Computed values

At the the study of doping limits (r2SCAN+rVV10, against HSE06's band edges) level, In4Se3 [Pnnm] shows an n-type pinning energy below the CBM of -0.21 eV and a p-type pinning level E_pin − E_VBM of 0.26 eV.

According to the study of doping limits (r2SCAN+rVV10, against HSE06's band edges), GaZn2CuTe4 [I-42m] has an n-type pinning energy below the CBM of 0.907 eV and a p-type pinning level E_pin − E_VBM of 0.05 eV.

At the the study of doping limits (r2SCAN+rVV10, against HSE06's band edges) level, BiAsSe3 [Pnma] shows an n-type pinning energy below the CBM of 0.543 eV and a p-type pinning level E_pin − E_VBM of 0.33 eV.

At the the study of doping limits (r2SCAN+rVV10, against HSE06's band edges) level, CsICl2 [R-3m] shows an n-type pinning energy below the CBM of 1.155 eV.

According to the study of doping limits (r2SCAN, against HSE06's band edges), CdAg2GeTe3Se [Cm] has an n-type pinning energy below the CBM of 0.086 eV and a p-type pinning level E_pin − E_VBM of 0.03 eV.

According to the study of doping limits (r2SCAN+rVV10, against HSE06's band edges), Al4P6S18 [C2] has an n-type pinning energy below the CBM of 1.09 eV, a p-type pinning level E_pin − E_VBM of 0.48 eV and a lower of the two doping limits, each measured into the gap from its band edge of 0.48 eV.

According to the study of doping limits (r2SCAN+rVV10, against HSE06's band edges), ordered SrSe0.75S0.25 [R-3m] has an n-type pinning energy below the CBM of -1.42 eV, a p-type pinning level E_pin − E_VBM of -0.51 eV and a lower of the two doping limits, each measured into the gap from its band edge of -1.42 eV.

At the the study of doping limits (r2SCAN+rVV10, against HSE06's band edges) level, KGaSb4 [Pnma] shows an n-type pinning energy below the CBM of -0.50 eV and a p-type pinning level E_pin − E_VBM of -0.32 eV.